DFT results

r2SCAN+rVV10 predicts that Cl-covered Pt(110) at a coverage of 18.4 Cl atoms/nm², starting from the clean surface (0.87 nm² cell) (remark: a rebuilt layer, which a real surface needn't reach; from a provisional projection; its electronic state is in doubt; r2SCAN+rVV10's magnetism here may be an artefact) has an average ICOHP of the intact Pt–Pt back bonds before surface modification, for a lifted surface Pt that binds 4 added Cl of -1.21 eV and a modified-surface mean ICOHP for the intact backbonds to Pt at a lifted surface Pt atom that binds 4 of the introduced Cl atoms of -0.16 eV.